r2SCAN ΔSCF on r2SCAN+rVV10 geometries run on hydroxylated (0001) surface of wurtzite ZnO with 5.6 bridging OH groups per nm², surface O atom (bonded to H and 2 Zn; accepting an H bond from O; 0.1 Å above the adsorbate-free surface's top heavy atom) beside reacted HF (split into F (on Zn) and H (on O)), coverage 0.92 per nm² (remark: its lab check passed, but had no case like this; the slab has an unscreened polarization field; the slab's own field lowers the top's lines by roughly 0.2 eV against the substrate's; other products may be lower) finished: core-level O 1s binding energy (from the vacuum level of the adsorbate-free surface, calibrated to one measured line) = 534.72 eV, core-level O 1s binding-energy shift (relative to the substrate's own line) = 1.45 eV, initial-state part of the O 1s shift (relative to the substrate's own line) = 0.36 eV